Calculated properties

| formula | case | functional | remark | transition level above valence band of amorphous InGaZnO4 (-1/-2) [eV] | transition level below conduction band of amorphous InGaZnO4 (-1/-2) [eV] | transition level above valence band of amorphous SiO2 (-1/-2) [eV] | transition level below conduction band of amorphous SiO2 (-1/-2) [eV] |
|---|---|---|---|---|---|---|---|
| interstitial O near the interface of amorphous SiO2 on amorphous InGaZnO4 (model 2) | 4.0 Å into the amorphous InGaZnO4 from interface 2, bonded to 2 In + 1 Zn at charge +1, bonded to 2 In + 1 Zn at charge -2 | hybrid DFT (HSE06) | one site in one model; a metastable level; the defect moves or rebonds away from this site; not converged with the cell's size; its depth differs with its charge; this method missed its lab check | 1.47 | 1.15 | 2.20 | 5.27 |